Computed values

SCAN+rVV10 predicts that trigonal SnSi₃CGe₃ [P3m1] has a ΔHf of 0.23 eV/atom.
PBEsol predicts that cubic Co₃Ge [Fm3̄m] has a ΔHf of -0.10 eV/atom.
vdW-DF3-opt2 gives RbLiCdSe2 [I-4m2] a ΔHf of -1.06 eV/atom.
MS1 gives Ba3SrO4 [Amm2] a ΔHf of -2.64 eV/atom.
PBEsol predicts that rhombohedral Pr₂SeH₄ [R3̄m] has a ΔHf of -0.96 eV/atom.
PET-OMAD-S (machine-learned potential) predicts that rhombohedral In₃Ga₅As₈ [R3m] (R3m order with 12% unlike pairs) has a ΔHf of -0.24 eV/atom.
PBEsol gives orthorhombic TaWMo₂Si₂Ge₆ [Imm2] a ΔHf of -0.25 eV/atom.
r2SCAN gives hexagonal BaRh₃Ge₂ [P6/mmm] a ΔHf of -0.71 eV/atom.
SCAN gives Mn2PtPdNi2 [P4/mmm] (remark: doubtful: it includes the strain energy of another functional's geometry) a ΔHf of -0.27 eV/atom.
vdW-DF-cx predicts that tetragonal Pb₄ZnSeTe₄ [I4/mmm] (remark: doubtful: it includes the strain energy of another functional's geometry) has a ΔHf of -0.29 eV/atom.
PET-OMAD-S (machine-learned potential) gives monoclinic MgZnS₂ [Cc] a ΔHf of -1.11 eV/atom.
LDA predicts that tetragonal Cd₃ZnS₃Se [P4/mmm] has a ΔHf of -0.58 eV/atom.